Simulation summary

Task: estimate the mBEEF result for H12O9TeZn in No. 146 (at 3 gigapascals) (remark: doubtful).
Answer: harmonic average of the effective mass of holes over crystal directions 3.793 m_0

Task: estimate the MACE-MPA-0 (machine-learned potential) result for AlCu2Pt in No. 123.
Answer: E_f -0.49 eV/atom

Q: What does PBEsol give for Al3CoCu8Ti4 in No. 123 (biaxially strained by +1.6% in the (001) plane, cell otherwise fixed)?
A: The net spin moment is 0.24 Bohr magnetons per atom.

Task: estimate the HSE06 result for Ge2O6PbSr in No. 225.
Answer: E_f -1.83 eV/atom